First-principles data

| formula | symmetry | experiment | functional | remark | formation enthalpy [eV atom⁻¹] |
|---|---|---|---|---|---|
| β-Ga$_2$O$_3$ | - | formation enthalpy = -1089.1 kJ/mol, or -2.2576 eV/atom (monoclinic, 298 K) | DFT (PBE) | - | -1.82 |
| Eu$_6$AgIn | #187 | - | DFT (PBEsol) | - | -0.20 |
| Ti5Nb | Pmm2 | - | DFT (PBEsol) | - | 0.02 |
| Ga$_2$AlN$_3$ | #156 | - | DFT (PBE) | doubtful: it includes the strain energy of another functional's geometry | -0.75 |
| Cs3FeNi2F9 | P63/mmc | - | PBE+U | - | -2.67 |
| Fe$_4$PtNi$_3$ | #123 | - | DFT (PBE) | doubtful: it includes the strain energy of another functional's geometry | -0.09 |
| ZrGeSi$_4$N$_8$ | #6 | - | DFT (r2SCAN) | - | -1.05 |
| Ba7CaPb8O24 | Pm-3m | - | DFT (PBEsol) | doubtful: it includes the strain energy of another functional's geometry | -1.75 |
| RuIn$_2$ | #70 | - | DFT (r2SCAN) | - | -0.03 |
| HfZrTiN$_3$ | #156 | - | AM05 | doubtful: it includes the strain energy of another functional's geometry | -2.03 |
| La$_2$YAlO$_6$ | #123 | - | DFT (PBEsol) | - | -3.15 |
| BiAlO3 | R3m | - | DFT (r2SCAN) | doubtful: it includes the strain energy of another functional's geometry | -2.31 |
| L10 PtZn | #123 | - | DFT (PBE) | - | -0.55 |
| FeCoS$_2$ | #166 | - | DFT (LDA) | doubtful: it includes the strain energy of another functional's geometry | -0.27 |
| TaTiSi$_2$ | #166 | - | revPBE | doubtful: it includes the strain energy of another functional's geometry | -0.25 |
| WSeTe | #186 | - | DFT (LDA) | doubtful: it includes the strain energy of another functional's geometry | -0.29 |
| Ni$_8$Ge$_3$Si$_5$ | #8 | - | DFT (r2SCAN) | doubtful: it includes the strain energy of another functional's geometry | -0.38 |
| Ba$_2$AlTaO$_6$ | #123 | - | MACE-MPA-0 (machine-learned potential) | - | -3.07 |
| VW$_3$CN$_3$ | #156 | - | PET-OMat-S (machine-learned potential) | - | -0.43 |
| Pb2BiTaO6 | R-3 | - | MACE-MPA-0 (machine-learned potential) | - | -1.90 |
| W2S3Te | P3m1 | - | optB88-vdW | doubtful: it includes the strain energy of another functional's geometry | -0.67 |
| GeSn$_2$ | #164 | - | DFT (PBE) | - | 0.04 |
| SnTa$_4$C$_3$Ge$_2$ | #156 | - | DFT (r2SCAN) | doubtful: it includes the strain energy of another functional's geometry | 0.28 |
| SnSiC$_2$ | #160 | - | DFT (LDA) | doubtful: it includes the strain energy of another functional's geometry | 0.42 |
| CsHgSb | #194 | - | DFT (LDA) | - | -0.43 |
| Cd$_2$Zn$_2$Se$_2$TeS | #157 | - | DFT (PBEsol) | - | -0.55 |
| SnZnO2 | P4mm | - | r2SCAN+rVV10 | - | -1.28 |
| PbSi$_3$C$_2$Ge$_2$ | #156 | - | PET-OMAD-S (machine-learned potential) | - | 0.15 |
| Er$_4$NiBiSb$_8$ | #12 | - | DFT (PBE) | - | -0.59 |
| Cr$_3$Mn$_3$Pt$_2$ | #187 | - | DFT (PBEsol) | - | -0.15 |
| SnTi$_2$O$_6$ | #5 | - | DFT (PBEsol) | - | -2.47 |
| GeZnO$_2$ | #156 | - | SevenNet-0 (machine-learned potential) | - | -1.12 |